Compound; Case; Functional; Remark; Result
clean Si(001)-2×1, strained by +3.0% in its plane; neutral Sn atom on Si's site, 2.51 nm² cell; HSE06-D3(BJ)//r2SCAN+rVV10; r2SCAN+rVV10 missed its lab check; segregation energy from the ninth atomic layer to the sixth atomic layer (negative if favourable) -0.02 eV
biaxially strained (+1.5%) clean Si(001)-(2×1); neutral Bi atom on Si's site, 2.44 nm² cell; HSE06-D3(BJ)//r2SCAN+rVV10; "r2SCAN+rVV10 missed its lab check; its electronic state is in doubt; the reference's carrier lies at the surface, so it depends on that one's depth"; segregation energy from the ninth atomic layer to the sixth atomic layer (negative if favourable) -0.15 eV
2×1-reconstructed silicon (001) surface passivated with hydrogen; neutral In atom on Si's site, 2.36 nm² cell; rev-vdW-DF2//r2SCAN+rVV10; r2SCAN+rVV10 missed its lab check; "segregation energy from the ninth atomic layer to the sixth atomic layer (negative if favourable) -0.03 eV; segregation energy from the ninth atomic layer to the top atomic layer, with that site's H gone to the gas as ½ H2 (negative if favourable) -0.66 eV"